Calculated properties

PBEsol+DMFT gives CrW5Pt2 intermetallic (space group P-4m2, no. 115) a largest lasting moment of a d shell in the paramagnet of 0.889 μB, a largest instantaneous moment of a d shell of 2.184 μB and a mass enhancement of the quasiparticles of 1.290.
PBEsol+DMFT predicts that Nb substituting for Sc in delafossite ScCuO2 (space group R-3m) (1 in 7) has a largest lasting moment of a d shell in the paramagnet of 1.688 μB and a largest instantaneous moment of a d shell of 2.020 μB.
PBEsol+DMFT gives Sc4Rh2Ga intermetallic (space group R-3m, no. 166) a largest lasting moment of a d shell in the paramagnet of 0.000 μB, a largest instantaneous moment of a d shell of 1.190 μB and a mass enhancement of the quasiparticles of 1.015.
PBEsol+DMFT predicts that MnFe2Pt4Ni4 (space group Immm) has a largest lasting moment of a d shell in the paramagnet of 3.753 μB and a largest instantaneous moment of a d shell of 3.887 μB.
PBEsol+DMFT predicts that PdNiSn2 intermetallic (space group P4mm, no. 99) has a largest lasting moment of a d shell in the paramagnet of 0.033 μB, a largest instantaneous moment of a d shell of 0.952 μB and a mass enhancement of the quasiparticles of 1.141.
PBEsol+DMFT gives the (1 0 0) face of iron palladium aluminum boride (Fe2PdAl2B2) (space group Cmmm, no. 65) (thickness t = 5.8 Å) a largest lasting moment of a d shell in the paramagnet of 1.205 μB, a largest instantaneous moment of a d shell of 2.036 μB and a mass enhancement of the quasiparticles of 2.342.
PBEsol+DMFT gives neutral interstitial H (H_i) in cubic perovskite CsFeF3 (35-atom host supercell) a largest lasting moment of a d shell in the paramagnet of 3.923 μB and a largest instantaneous moment of a d shell of 3.932 μB.
PBEsol+DMFT predicts that a substitutional Ni impurity at the Pt site (NiPt) (site 2 of 2) in FeRh5Pt4 intermetallic (space group P4/mmm, no. 123) (dopant: Ni, 25%) (remark: not the ground state) has a largest lasting moment of a d shell in the paramagnet of 2.139 μB and a largest instantaneous moment of a d shell of 2.599 μB.
PBEsol+DMFT gives N substituting for O in KRhO2 (space group R-3m) (25% N) a largest lasting moment of a d shell in the paramagnet of 0.152 μB and a largest instantaneous moment of a d shell of 1.347 μB.
PBEsol+DMFT gives lanthanum nickel oxide (LaNiO3) (space group R-3c, no. 167) a largest lasting moment of a d shell in the paramagnet of 0.570 μB and a largest instantaneous moment of a d shell of 1.356 μB.
PBEsol+DMFT predicts that a substitutional Sn impurity at the Co site (SnCo) in silver cobalt fluoride (AgCoF4) (space group Cmmm, no. 65) (substituted fraction x = 1/4) (remark: not the ground state; doubtful: the run may have ended in a false, metastable or unconverged electronic or spin state) has a largest lasting moment of a d shell in the paramagnet of 2.887 μB and a largest instantaneous moment of a d shell of 2.907 μB.
PBEsol+DMFT predicts that nickel hydride (Ni2H) (space group P-3m1, no. 164) has a largest lasting moment of a d shell in the paramagnet of 0.203 μB and a largest instantaneous moment of a d shell of 1.013 μB.
PBEsol+DMFT predicts that the (1 0 0) face of Ti7Rh intermetallic (space group Immm, no. 71) (thickness t = 4.6 Å) has a largest lasting moment of a d shell in the paramagnet of 0.480 μB, a largest instantaneous moment of a d shell of 1.767 μB and a mass enhancement of the quasiparticles of 1.343.
PBEsol+DMFT predicts that CaV2O5 (space group P21/m) has a largest lasting moment of a d shell in the paramagnet of 0.995 μB and a largest instantaneous moment of a d shell of 1.578 μB.
PBEsol+DMFT predicts that TiAu2 intermetallic (space group I4/mmm, no. 139) has a largest lasting moment of a d shell in the paramagnet of 0.388 μB and a largest instantaneous moment of a d shell of 1.680 μB.
PBEsol+DMFT gives a substitutional Cl impurity at the P site (ClP) in MnFe4B2P (space group Fmmm, no. 69) (substituted fraction x = 1/4) a largest lasting moment of a d shell in the paramagnet of 1.819 μB and a largest instantaneous moment of a d shell of 2.520 μB.
PBEsol+DMFT gives a substitutional Li impurity at the Mn site (LiMn) in full-Heusler MnCo2Ge (substituted fraction x = 1/8) a largest lasting moment of a d shell in the paramagnet of 3.377 μB and a largest instantaneous moment of a d shell of 3.564 μB.
PBEsol+DMFT gives a substitutional Ag impurity at the Ru site (Ag_Ru) (site 2 of 3) in V2Mn3Ru3 intermetallic (space group R3m, no. 160) (substituted fraction x = 1/12) a largest lasting moment of a d shell in the paramagnet of 3.585 μB and a largest instantaneous moment of a d shell of 3.753 μB.
PBEsol+DMFT predicts that gold chromium gallium sulfide (AuCr4GaS8) (space group F-43m, no. 216) (remark: not the ground state) has a largest lasting moment of a d shell in the paramagnet of 3.049 μB and a largest instantaneous moment of a d shell of 3.284 μB.
PBEsol+DMFT predicts that a substitutional Si impurity at the C site (Si_C) (site 1 of 2) in V3W4C2N5 (space group P3m1, no. 156) (dopant: Si, 16.7%) has a largest lasting moment of a d shell in the paramagnet of 0.167 μB and a largest instantaneous moment of a d shell of 1.753 μB.
PBEsol+DMFT gives Fe5Co2Ni (space group I4/mmm) a largest lasting moment of a d shell in the paramagnet of 2.230 μB and a largest instantaneous moment of a d shell of 2.569 μB.
PBEsol+DMFT gives a substitutional Ni impurity at the Al site (NiAl) in MnAl intermetallic (space group Pm-3m, no. 221) (substituted fraction x = 1/16) a largest lasting moment of a d shell in the paramagnet of 2.133 μB and a largest instantaneous moment of a d shell of 2.685 μB.
PBEsol+DMFT predicts that the (100) surface of CaFeO3 (space group Pnma) (7.9 Å film) has a largest lasting moment of a d shell in the paramagnet of 3.805 μB and a largest instantaneous moment of a d shell of 3.954 μB.
PBEsol+DMFT gives the (10-10) face of tantalum chromium aluminum carbide (TaCrAlC) (space group P6_3mc, no. 186) (thickness t = 10.3 Å) a largest lasting moment of a d shell in the paramagnet of 3.091 μB and a largest instantaneous moment of a d shell of 3.439 μB.
PBEsol+DMFT gives the (311) surface of L12 TaCo3 (space group Pm-3m) (4.3 Å film) a largest lasting moment of a d shell in the paramagnet of 0.666 μB, a largest instantaneous moment of a d shell of 1.557 μB and a mass enhancement of the quasiparticles of 1.760.
PBEsol+DMFT predicts that a substitutional Mn impurity at the Ge site (MnGe) (site 1 of 2) in GeS2 (space group Fdd2, no. 43) (substituted fraction x = 1/12) has a largest lasting moment of a d shell in the paramagnet of 3.153 μB and a largest instantaneous moment of a d shell of 3.404 μB.
PBEsol+DMFT gives Fe2Co intermetallic (space group P-6m2, no. 187) a largest lasting moment of a d shell in the paramagnet of 0.702 μB and a largest instantaneous moment of a d shell of 1.951 μB.
PBEsol+DMFT predicts that a neutral missing Ca atom (VCa) in CaMnIn5 intermetallic (space group P4/mmm, no. 123) (28-atom host supercell) has a largest lasting moment of a d shell in the paramagnet of 3.373 μB and a largest instantaneous moment of a d shell of 3.531 μB.
PBEsol+DMFT predicts that the (100) surface of Fe2CoNi3 (space group Cmmm) (6.9 Å film) has a largest lasting moment of a d shell in the paramagnet of 2.765 μB and a largest instantaneous moment of a d shell of 2.899 μB.
PBEsol+DMFT predicts that Ni2In-type MnCoGe has a largest lasting moment of a d shell in the paramagnet of 3.142 μB and a largest instantaneous moment of a d shell of 3.382 μB.
PBEsol+DMFT predicts that V2CoAl intermetallic (space group I4/mmm, no. 139) has a largest lasting moment of a d shell in the paramagnet of 0.283 μB and a largest instantaneous moment of a d shell of 1.887 μB.
PBEsol+DMFT gives FeIr3 (space group Pm-3m) a largest lasting moment of a d shell in the paramagnet of 1.159 μB and a largest instantaneous moment of a d shell of 2.174 μB.